{"formula": "GeO8Ti3", "sg": "No. 156", "case": "+2% biaxial strain in the (11-20) plane", "xc": "revTPSS", "calculated band gap [eV]": 3.51}
{"formula": "delta′-NbN", "sg": "P63/mmc", "case": "+3% biaxial strain in the (0001) plane, other dimensions held", "xc": "PET-OMat-S (machine-learned potential)", "remark": "without LO-TO splitting", "highest zone-center phonon frequency [cm⁻¹]": 606}
{"formula": "Si7Sn", "sg": "No. 38", "xc": "LAK", "calculated smallest direct gap [eV]": 0.841}
{"formula": "Cd3SeTe2", "sg": "No. 156", "case": "+1% uniaxial strain along [0001]", "xc": "r2SCAN", "volume [Å³ per atom]": 33.2}